Computed values

Compound & System & Method & Remark & Result \\
\hline
clean molybdenum (110) surface & reaction HfCl4 → HfCl3* + Cl* at a full inhibitor layer of aniline (bound by aniline → C6H6N* + ½ H2; 2.6 per nm²), surface cell area 1.54 nm² & r2SCAN+rVV10 & an unconfirmed saddle; the inhibitors move aside, over an unknown barrier & reacting Hf-Cl distance at the transition state 3.57 Å; reacting Cl-Mo distance at the transition state 2.61 Å \\
clean tungsten (110) surface & reaction HfCl4 → HfCl3* + Cl* at a full inhibitor layer of (dimethylamino)dimethyl(octyl)silane (bound by SiMe2(nOct)(NMe2) → SiC11H26N* + CH3*; 1.3 per nm²), less one molecule per cell,, surface cell area 1.48 nm² & r2SCAN+rVV10 & - & reacting Hf-Cl distance at the transition state 4.00 Å; reacting Cl-W distance at the transition state 2.53 Å \\
bare Ru(0001) & reaction HfCl4 → HfCl3* + Cl* at a full inhibitor layer of methanethiol (bound by MeSH → CH3S* + ½ H2; 6.3 per nm²), 1.57 nm² cell & r2SCAN+rVV10 & an unconfirmed saddle & reacting Hf-Cl distance at the transition state 3.37 Å; reacting Cl-Ru distance at the transition state 2.58 Å \\